DFT results

LDA+SOC gives Te2AsPI2 (Pm) (remark: doubtful: it includes the strain energy of another functional's geometry) an energy of mixing from TeAsI and TePI in the P3m1 structure of 2.432 meV/atom.